Computed values

We ran r2SCAN on tetragonal BaFe$_{2}$PbO$_{6}$ [P4/mmm, #123] and found that its net magnetic moment μ is 0.8 μB/atom.
We ran optB86b-vdW on monoclinic lithium chromium oxide (LiCrO$_{2}$) [C2/m, #12] and found that its net magnetic moment μ is 0.0 μB/atom.
We ran WC on orthorhombic MgCdNiO$_{3}$ [Cmc2$_{1}$, #36] (at the lattice parameters of MgCdZnO$_{3}$) and found that its net magnetic moment μ is 0.3 μB/atom.
When orthorhombic HfVP$_{2}$ [Imm2, #44] is calculated with SCAN, the net magnetic moment μ is 0.2 μB/atom.